When K2H2Te (C2/c) is calculated with PET-OMat-S (machine-learned potential), the formation enthalpy is -0.64 eV atom⁻¹.

When orthorhombic CsPbBr3 (Pnma) (-2.4% uniaxial strain along [010]) is calculated with r2SCAN, the lattice constant a is 9.982 Å, the unit cell dimension b is 4.499 Å, the c lattice constant is 17.01 Å, the crystallographic density Dx is 5.040 g/cm³, the nearest-neighbor distance averaged over all atoms is 3.110 Å and the d_min(Br–first shell) is 2.869 Å. Measurements on CsPbBr3 (perovskite, Pnma) find a = 5.874 Å (on the paper's own axes). Measurements on unstrained CsPbBr3 (orthorhombic, Pnma) find a density of 4.87 g/cm³ (300 K).

We ran r2SCAN on Zr3Ti3N (P1) and found that its electronic density of states near the Fermi level (within about 0.2 eV) is 0.889 states/eV per atom.

When C4H3P3 (Pc) is calculated with r2SCAN+D3(BJ), the effective mass of electrons is 0.88 m_e.

When Ag4AuSnSb2 (P-4m2) is calculated with rMS-RPBEl, the electronic density of states near the Fermi level (within about 0.2 eV) is 0.319 states/eV per atom.

We ran SevenNet-l3i5 (machine-learned potential) on TaVNi8 (Pmmm) and found that its bulk modulus is 198 GPa.

When C10H6O2 (P-1) is calculated with rVV10 (remark: doubtful), the hole eff. mass (directional harmonic avg.) is 1.596 m_e.

We ran PBEsol+DMFT on Hf2TaFe4Ge4 (Immm) and found that its largest long-lived d-shell local moment in the paramagnetic state is 0.571 μB, its highest instantaneous on-site magnetic moment of the d electrons is 1.808 μB and its ratio of the quasiparticle effective mass to the band mass is 1.593.

We ran HSE06 on Sb2TeO6 (Aea2) and found that its calculated electronic band gap is 1.57 eV.

When Ru2PtNiAl4 (P4mm) is calculated with MACE-MPA-0 (machine-learned potential), the formation enthalpy is -0.77 eV atom⁻¹.

We ran PET-OMAD-S (machine-learned potential) on ordered BeGe0.5Si0.5As2 (Ama2) and found that its transverse sound velocity vt of the polycrystalline aggregate is 3.232 km/s and its Debye temperature from elastic wave velocities is 398.0 K.

We ran LDA on Y3CoZn2 (P4/mmm) (at 3 GPa) and found that its calculated electronic band gap is 0.00 eV.

When ZnAlNSe (R3m) is calculated with PBEsol+U, the cell volume per atom is 15.3 Å^3/atom.

We ran WC on Cu2NiSn (P4/mmm) (-3% uniaxial strain along [110]) and found that its electronic density of states near the Fermi level (within about 0.2 eV) is 0.420 states/eV per atom, its average Fermi velocity is 7.321 10⁵ m/s and its σ (uniaxial, tension positive) is -6.530 GPa.

When Lu2RuIr (Fm-3m) is calculated with r2SCAN, the electronic density of states near the Fermi level (within about 0.2 eV) is 0.405 states/eV per atom, the average Fermi velocity is 8.566 10⁵ m/s, the Hill-averaged Poisson ratio is 0.293, the longitudinal wave velocity of the polycrystalline aggregate is 4.100 km/s, the transverse sound velocity vt of the polycrystalline aggregate is 2.219 km/s and the Debye temperature from elastic wave velocities is 279.7 K.

When CoZr4N5 (I4/m) (no spin) is calculated with LDA (remark: doubtful: it includes the strain energy of another functional's geometry), the E − E(FM start) is 289.0 meV per Co atom.

When ordered Ga0.5Al0.5P0.5As0.5 (Pmm2) (at 3 GPa) is calculated with M08-SO, the calculated min. direct gap is 3.892 eV.

When Ga3BP2Sb2 (Cm) is calculated with SevenNet-l3i5 (machine-learned potential), the bulk modulus is 65 GPa.

When YAlO2S (P4mm) is calculated with PBEsol, the RI at 193 nm is 2.642, the imaginary part of the refractive index at 193 nm is 1.238, the n∞ (orientational average) is 2.161 and the birefringence (ne − no) is -0.014.

We ran PBEsol on Hg4ZnSeTe4 (Cm) and found that its crystallographic density Dx is 7.604 g/cm³, its nearest-neighbor distance averaged over all atoms is 2.676 Å, its lattice constant a is 14.84 Å, its unit cell dimension b is 4.489 Å, its c lattice constant is 10.96 Å and its conventional unit-cell parameter β is 119.4 deg.

When GeC (P6_3/mmc) (-1.2% uniaxial strain along [0001]) is calculated with r2SCAN+rVV10, the cell volume per atom is 15.9 Å^3/atom.

We ran rVV10 on Si2C3 (Imma) (+2.4% biaxial strain in the (010) plane) (remark: doubtful: the k-mesh, or the interpolation on it, may be too coarse) and found that its electronic density of states near the Fermi level (within about 0.2 eV) is 0.238 states/eV per atom.

When Mg2TaN3 (Cmce) is calculated with HSE06, the calculated electronic band gap is 2.54 eV.

We ran r2SCAN on Hf2Sc4CuAu (Pmmm) (+3% shear strain between [010] and [001]) and found that its electronic density of states near the Fermi level (within about 0.2 eV) is 0.985 states/eV per atom, its elastic strain energy is 2.917 meV per atom and its stress in shear is 1.604 GPa.